{"formula": "amorphous organosilicate dielectric (SiCOH) with a CH2 bridge fraction of 0.25 (model composition Si32C16O48H32)", "case": "one Kr atom, TS at the diffusion bottleneck of one supercell, ring containing 11 Si, 3 C and 8 O, centred 0.95 Å from the nearest atom of the undistorted network, closest approach Kr···H 2.43 Å", "xc": "r²SCAN+rVV10", "remark": "the glass is a bond-switching model", "net Bader charge of the krypton atom [e]": 0.01, "displacement of the most displaced atom of the amorphous host [angstrom]": 1.98, "E_strain (glass) [eV]": 0.82}
{"formula": "standard-density a-SiO2 network prepared by the bond-switch technique", "case": "one Kr atom, static structure, most stable location in one simulation box, center-to-nearest-atom distance in undisturbed glass: 3.21 Å, shortest contact: Kr···O 3.26 Å", "xc": "r²SCAN+rVV10", "remark": "the glass is a bond-switching model", "net Bader charge of the krypton atom [e]": 0.01, "displacement of the most displaced atom of the amorphous host [angstrom]": 0.05, "E_strain (glass) [eV]": 0.01}
{"formula": "Si32P4O74 supercell representing PSG with Si/P = 8", "case": "one Kr atom, bottleneck in one glass cell, saddle-point geometry, ring composition 11 Si + 1 P + 12 O, center-to-nearest-atom distance 2.07 Å in the unperturbed host, shortest contact r(Kr···O) = 2.65 Å", "xc": "r²SCAN+rVV10", "remark": "the glass is a bond-switching model", "net Bader charge of the krypton atom [e]": 0.02, "displacement of the most displaced atom of the amorphous host [angstrom]": 0.77, "E_strain (glass) [eV]": 0.80}
{"formula": "amorphous HfO2", "case": "one Kr atom, at one cell's bottleneck, in a ring of 6 Hf and 6 O atoms, centred 0.78 Å from the nearest atom of the undisturbed glass, closest contact Kr to O 2.44 Å, at the transition state", "xc": "r²SCAN+rVV10", "remark": "a learned potential made the glass; bonds of the glass change; a lower path may be missing", "net Bader charge of the krypton atom [e]": 0.06, "displacement of the most displaced atom of the amorphous host [angstrom]": 1.95, "E_strain (glass) [eV]": 4.44}